1. orthorhombic ordered PtSn0.5Ge0.5 (#59): r2SCAN shortest Pt–Ge distance 2.56 Å, shortest Pt–Sn distance 2.75 Å
2. Rb4Zr3Te16 (C2/c): r2SCAN+rVV10 minimum Te–Te interatomic distance 2.78 Å, shortest Zr–Te distance 2.91 Å, shortest Rb–Te distance 3.61 Å
3. orthorhombic MoAg3Br8 (#21): r2SCAN+U+rVV10 shortest Ag–Br distance 2.60 Å, shortest Mo–Br distance 2.62 Å
4. LuPO4 (I41/a): r2SCAN shortest P–O distance 1.55 Å, shortest Lu–O distance 2.30 Å
5. beta-TiNaP2O7: r2SCAN+U shortest P–O distance 1.50 Å, shortest Ti–O distance 1.93 Å, shortest Na–O distance 2.41 Å
6. tetragonal Pt2VTa (#123): r2SCAN minimum Pt–Pt interatomic distance 2.75 Å, shortest Ta–V distance 2.75 Å
7. monoclinic MnMgNaCl6 (#15): r2SCAN+U shortest Mn–Cl distance 2.33 Å, shortest Mg–Cl distance 2.41 Å, shortest Na–Cl distance 2.72 Å
8. RhGeTe4 (Cmc21): r2SCAN+rVV10 shortest Rh–Ge distance 2.39 Å, shortest Rh–Te distance 2.66 Å, shortest Ge–Te distance 2.67 Å, minimum Te–Te interatomic distance 2.73 Å